Calculated properties

crystal, space group, functional, formation energy from the elements [eV per atom]
monoclinic CuMnF4, C2/m, r2SCAN, -2.38